Simulation summary

At the HSE06 ΔSCF on r2SCAN+rVV10 geometries level, a surface Zr atom (bonded to 6 O, and to F of the adsorbate; 1.6 Å below the adsorbate-free surface's top heavy atom) beside intact adsorbed SF6 on surface-hydroxylated m-ZrO₂(1̄11) (4.5 OH_br/nm²) (surface coverage 0.75 nm⁻²) (remark: its lab check passed, but had no case like this; less sure for a transition metal in a compound) shows a core-level Zr 3d5/2 binding-energy shift (relative to the substrate's own line) of -0.21 eV.

According to PBEsol ΔSCF on r2SCAN+rVV10 geometries, a Zr atom (in C12H33N4Zr; bonded to 4 N, and to O of the surface) of reacted Zr(NEtMe)4 (turned into C12H33N4Zr (with H from the slab, on O)) on a-Al₂O₃ (7.2 OH/nm²) (surface coverage 0.45 nm⁻²) (remark: not checked against measurements; one small patch, and a learned potential made the glass; the surface is metastable, as it has a lower form; other products may be lower; less sure for a transition metal in a compound) has a core-level Zr 3d5/2 binding-energy shift (relative to Zr bonded to 4 N in gaseous Zr(NEtMe)4) of 0.53 eV.

At the HSE06 ΔSCF on r2SCAN+rVV10 geometries level, a Zr atom (in C4H13N2OZr; bonded to 2 N and O, and to 3 O of the surface) of the adsorbed product of the step O-Zr(NMe2)3* + H2O → O-Zr(NMe2)2(OH)* + HNMe2 (earlier: Zr(NMe2)4 binds at O-H and loses NMe2 as HNMe2) on hydroxylated (0001) surface of hexagonal La₂O₃ with 10.0 OH groups per nm² (surface coverage 0.83 nm⁻²) (remark: not checked against measurements; one of several forms of this termination; the surface is metastable, as it has a lower form; the product may have lower forms; a little less sure, as it converged slowly; less sure for a transition metal in a compound) shows a core-level Zr 3d5/2 binding-energy shift (relative to Zr bonded to 4 N in gaseous Zr(NMe2)4) of -1.06 eV.

According to r2SCAN ΔSCF on r2SCAN+rVV10 geometries, a Zr atom (bonded to 4 Cl, and to 2 As and Ga of the surface) of intact adsorbed ZrCl4 on bare GaAs(110) (coverage 0.74 per nm²) (remark: not checked against measurements; less sure, as electrons probably drifted into a level that the hole pulls down; less sure for a transition metal in a compound) has a core-level Zr 3d5/2 binding-energy shift (relative to Zr bonded to 4 Cl in gaseous ZrCl4) of -2.28 eV and a final-state (screening) part of the Zr 3d5/2 shift (relative to Zr bonded to 4 Cl in gaseous ZrCl4) of -2.26 eV.

According to PBEsol ΔSCF on r2SCAN+rVV10 geometries, a Zr atom (bonded to 4 Cl, and to O and F of the surface) of intact adsorbed ZrCl4 on fluorinated monoclinic HfO2(001), with 7.6 bridging F per nm² (coverage 0.95 per nm²) (remark: not checked against measurements; one of several forms of this termination; the surface is metastable, as it has a lower form; less sure for a transition metal in a compound) has a core-level Zr 3d5/2 binding-energy shift (relative to Zr bonded to 4 Cl in gaseous ZrCl4) of -1.16 eV.